Calculations on Si(100)-(2×1) with one F on each dimer atom and adsorbed ZrCl4 (coverage 0.85 per nm², reacted: split into ZrFCl3 (with F from the surface, on F) and Cl (on Si), 1 Zr-Cl bond opened) with ωB97M-V//r²SCAN+rVV10 (remark: not checked against measurements; other products may be lower) yield a reactive chemisorption energy, gas-phase reference (negative = exothermic) of -0.99 eV.
With r²SCAN+rVV10, we obtain for GaMe3 adsorbed on Si0.5Ge0.5(100)-(2×1), with one Cl on each dimer atom (coverage 0.82 per nm², reacted: split into GaC2H6Cl (with Cl from the surface, on Cl) and CH3 (on Ge), 1 Ga-C bond opened) (remark: not checked against measurements; one random arrangement of the alloy; other products may be lower) a reactive chemisorption energy, gas-phase reference (negative = exothermic) of -1.34 eV.
Calculations on NF3 adsorbed on amorphous InGaZnO4 with 6.9 OH per nm² (coverage 0.86 per nm², reacted: split into NOF (with O from the surface, unbound), F (on Ga and Zn) and F (on Ga), 2 F-N bonds opened) with rev-vdW-DF2//r²SCAN+rVV10 (remark: not checked against measurements; one small patch, and a learned potential made the glass; the surface is metastable, as it has a lower form; other products may be lower) yield a reactive chemisorption energy, gas-phase reference (negative = exothermic) of -4.33 eV.
With ωB97M-V//r²SCAN+rVV10, we obtain for CH2 on the (101) face of low-cristobalite SiO2 bearing 4.9 single silanol groups per nm² (coverage 0.61 per nm², reacted: CH3 (with H from the surface, on O)) (remark: the same calculation in r2SCAN+rVV10 missed its lab check; other products may be lower) a reactive chemisorption energy, gas-phase reference (negative = exothermic) of -4.01 eV.